## CaZrO3 (space group Cmcm), (010) surface, 5.2 Å film
r²SCAN+D3(BJ) results
surface formation energy: 2.06 J m⁻²

## CsCl-type IrAl, Ga(Ir), 1/16 substitution
r2SCAN meta-GGA results
ΔE_sub: 2.81 eV